According to HSE06, TlGeI2Cl (Cm, monoclinic) has a calculated smallest direct gap of 1.04 eV. At the HSE06 level, K2(ClF4)(HF2) (C2/m) shows a calculated smallest direct gap of 6.01 eV, a density of 2.40 g/cc and a decomposition energy ΔE_d (compound minus competing phases) of 12 meV per atom. According to HSE06, hafnium carbodiimide (C2/m, monoclinic) has a calculated smallest direct gap of 3.54 eV. Experiment gives TiO2 (anatase, I41/amd) a smallest direct gap of 3.5 eV. At the HSE06 level, titania(H) shows a calculated smallest direct gap of 4.27 eV.